PBEsol ΔSCF on HSE06 geometries gives an added P atom (bonded to 3 Si at 2.29 to 2.31 Å; 0.6 Å into the Si from the interface) at a Si dangling bond (backed by three Si, a model of the Pb1 centre) with P in place of the Si (charge 0; 0.6 Å into the Si from the interface) in a stack of (001)Si/SiO2 structure (remark: atoms' shifts narrowly missed their lab check; one small model of the interface) a core-level P 2p3/2 binding energy (from the valence band maximum of Si, calibrated to one measured line) of 128.89 eV.